DFT (r2SCAN) run on RuSi (space group Pm-3m), in uniaxial strain normal to (110), lateral lattice held (remark: not checked against measurements; approximate; only a few wavevectors were tested) finished: ideal strength (true stress, limited by phonon instability) = 22.7 GPa, critical engineering tensile strain ε_c for the first lattice instability = 7.1 %